Computed values

According to ωB97M-V//ωB97X-D3(BJ), gaseous Mg(NEtMe)(OH) (name: (ethylmethylamido)(hydroxo)magnesium) has a proportion of Mg 3s character in the extra electron's orbital in the optimised anion structure of 53 %, a fraction of the excess-electron orbital not spanned by the occupied free-atom shells at the anion equilibrium geometry of 35 % and an RMS radius of the excess-electron orbital in the relaxed anion of 2.7 angstrom.